Computed values

| Crystal | Space group | Method | Remark | Result |
|---|---|---|---|---|
| cubic SrZrO3(110) covered by BaPbO3(001) | - | r²SCAN+rVV10 | - | work of separation 2.77 J/m²; shortest distance across 2.08 Å; interface dipole 0.247 eV |
| rhombohedral CuAlO2(01-12)/LaYO3(100) heterostructure | - | r²SCAN+rVV10 with HSE06 band edges | - | valence offset (film less substrate) 1.48 eV; conduction offset (film less substrate) -1.38 eV |
| Ti3AlN(100) covered by Ni3P(110) | - | r²SCAN+rVV10 | - | work of separation 3.85 J/m²; shortest distance across 2.31 Å; contact potential 0.744 eV |
| Cr3C(010) covered by TaB2(0001) | - | r²SCAN+rVV10 | - | work of separation 6.53 J/m²; shortest distance across 2.52 Å; contact potential 0.219 eV |
| AlP(110) with a Mo overlayer | - | DFT-r2SCAN | - | interface energy 1.41 J/m² |
| Fm-3m CdO(100) on Pnma MoO3(100) | - | r²SCAN+rVV10 with HSE06 band edges | - | valence offset (film less substrate) 2.02 eV; conduction offset (film less substrate) -0.308 eV |
| NiSi2(111) covered by CoSi2(111), coincidence cell 2 | - | r²SCAN+rVV10 | - | work of separation 2.17 J/m²; shortest distance across 2.26 Å; contact potential 0.531 eV |
| cubic TaN(100) covered by LiPb(10-11) | - | r²SCAN+rVV10 | - | work of separation 1.12 J/m²; shortest distance across 2.00 Å; contact potential -0.403 eV |
| monolayer MoTe2 stacked on monolayer Mo0.5W0.5Se2 | - | r²SCAN+rVV10 | - | binding energy 17.2 meV/Å²; spacing 3.73 Å; interface dipole -0.0364 eV |
| YSb(100) covered by TaC(100) | - | r²SCAN+rVV10 | - | work of separation 1.21 J/m²; shortest distance across 2.63 Å; contact potential -0.507 eV |
| Pm-3m NiAl(110) on Pca21 ZrO2(100), fit 2 | - | r²SCAN+rVV10 | this method failed a lab check: work of separation | work of separation 1.02 J/m² |
| monoclinic Al2O3(100) covered by Cu(100) | - | r²SCAN+rVV10 | this method failed a lab check: work of separation | work of separation 0.624 J/m² |
| RbErO2(0001)/LiCoO2(10-14) heterostructure | - | r²SCAN+rVV10 with HSE06 band edges | 4f levels left out | valence offset (film less substrate) 2.29 eV; conduction offset (film less substrate) 3.13 eV |
| Mg0.7Al0.3O0.84N0.21–4H-SiC interface | - | DFT-r2SCAN | a learned potential made the glass | insulator density 2.86 g/cm³; insulator's optical permittivity 3.16 |
| Sb2Se3(101) covered by hexagonal Co(10-10) | - | r²SCAN+rVV10 | this method failed a lab check: work of separation | work of separation 2.00 J/m² |
| AlAs0.875P0.125/GaAs heterojunction, coherently strained to (001)-oriented AlAs | - | HSE06 + SOC | - | electron barrier from the first layer into the second -0.0437 eV; hole barrier from the first layer into the second -0.636 eV; theoretical first layer's gap 1.95 eV; theoretical second layer's gap 1.27 eV |
| Sn(100) bonded to PbF2(110) | - | r²SCAN+rVV10 | this method failed a lab check: a work of adhesion's change between two substrates | work of separation 0.330 J/m²; work of adhesion (at most twice the metal's surface energy) 0.333 J/m²; contact angle 116 degrees |
| Mg2Si(111)/trigonal La2O3(01-11) heterostructure, coincidence cell 2 | - | r²SCAN+rVV10 with HSE06 band edges | - | valence offset (film less substrate) 3.58 eV; conduction offset (film less substrate) -1.15 eV |
| GeS(100) covered by BaSe3(101), coincidence cell 2 | - | r²SCAN+rVV10 | - | work of separation 0.393 J/m²; shortest distance across 2.97 Å; interface dipole -0.0941 eV |
| Ni3Si on Si(111) | - | r²SCAN with HSE06 band edges | - | electron barrier 0.601 eV; hole barrier 0.518 eV |
| BiScO3(010) covered by BAs(110), coincidence cell 2 | - | r²SCAN+rVV10 | - | work of separation 1.79 J/m²; shortest distance across 1.40 Å |
| SrMg2Sb2(10-11)/rhombohedral CuAlO2(11-20) heterostructure, coincidence cell 2 | - | r²SCAN+rVV10 with HSE06 band edges | - | valence offset (film less substrate) 1.54 eV; conduction offset (film less substrate) -0.664 eV |
| monolayer α-In2Se3 (octahedral In down) on ZrTe2 | - | r²SCAN+rVV10 | - | unrelaxed work of separation 0.292 J/m²; spacing 3.24 Å; work function of the contact 5.03 eV; change of vacuum level on adding the sheet -1.08 eV |
| Al0.9375Ga0.0625As0.3125P0.25Sb0.4375/Ge heterojunction, coherently strained to (110)-oriented Cd0.625Mg0.375S | - | HSE06 + SOC | this method failed a lab check: barrier for electrons | electron barrier from the first layer into the second -0.326 eV |
| P4/nmm SnO(001) on Pa-3 PtP2(100) | - | r²SCAN+rVV10 | - | work of separation 0.841 J/m²; shortest distance across 2.57 Å; interface dipole -1.23 eV |
| Ca2Sn3O8 | C2/m | DFT-r2SCAN | - | shear modulus 51 GPa; Young's modulus 135 GPa |
| rhombohedral Al2O3(0001) covered by Ca5P3O12F(0001) | - | r²SCAN+rVV10 | - | work of separation 1.51 J/m²; shortest distance across 1.85 Å; interface dipole -1.86 eV |
| Ti2Ni2Si3 | Cmcm | DFT-r2SCAN | - | formation energy -0.68 eV/atom |
| Sb2Te3(0001) covered by Ta2C(0001) | - | r²SCAN+rVV10 | - | shortest distance across 2.76 Å; interface dipole 0.812 eV |
| hexagonal Co(0001) covered by LaTe(100) | - | r²SCAN+rVV10 | - | work of separation 1.83 J/m²; shortest distance across 2.63 Å; contact potential -1.99 eV |
| Zn(0001) covered by MoP(10-10) | - | r²SCAN+rVV10 | - | work of separation 1.36 J/m²; shortest distance across 2.43 Å; contact potential 1.15 eV |
| Ag(001) bonded to tetragonal zirconia-type HfO2(101) | - | r²SCAN+rVV10 | - | spacing 2.16 Å |